Simulation summary

Task: estimate the r2SCAN shifted to the HSE06 gap result for OsTe2 [Pnnm].
Answer: calculated absorption edge offset above E_g 0.69 eV, threshold energy for direct absorption of 10 per micrometer 1.97 eV, direct-transition absorption coefficient α(589 nm) 16 per μm and theoretical maximum power conversion efficiency of a 0.5 μm thick solar cell from direct absorption 15.6 %

Task: estimate the r2SCAN+rVV10 result for C4H6BF4LiO2 [P212121].
Answer: electron DOS effective mass 19 m_e, conduction band effective density of states N_c at room temperature 2e+21 cm^-3, energy offset of the second conduction band from the first 0.00 eV, hole density-of-states effective mass 31 m_e, valence band effective density of states N_v at room temperature 4.3e+21 cm^-3 and E(VB) − E(VB−1) 0.00 eV

Task: estimate the r2SCAN meta-GGA result for Ru2HfAl intermetallic [P4/mmm].
Answer: volume 15.1 Å3/atom

Q: What does r2SCAN meta-GGA give for the magnesium scandium tantalum nitride Mg3Sc2TaN6 [C2/m]?
A: The Im ε_inter at ħω = 3 eV is 2.3 and the Im ε_inter at ħω = 5 eV is 4.0.

Task: estimate the r2SCAN+rVV10 result for K2NaAlBi2 intermetallic [Ibam].
Answer: shortest Al–Bi bond length 2.83 Å, shortest Na–Bi bond length 3.18 Å and shortest K–Bi bond length 3.56 Å

Task: estimate the r2SCAN meta-GGA result for LaB2O4F [Pbca].
Answer: shear modulus 35.7 GPa, Young's modulus of elasticity 94.0 GPa, Poisson coefficient 0.32, mass density 4.23 g/cc, bulk modulus −V(∂P/∂V) 81.9 GPa and universal anisotropy index A^U 2.2

Q: What does r2SCAN meta-GGA give for Ce2NpN2Se2 [C2/m]?
A: The Bader partial charge averaged over Ce sites is 1.88 e, the Bader partial charge averaged over Np sites is 1.91 e, the Bader partial charge averaged over N sites is -1.57 e and the Bader partial charge averaged over Se sites is -1.27 e.

Task: estimate the r2SCAN meta-GGA result for Nb2V3Ni intermetallic [P63/mmc].
Answer: Im ε_inter at ħω = 3 eV 19 and Im ε_inter at ħω = 5 eV 12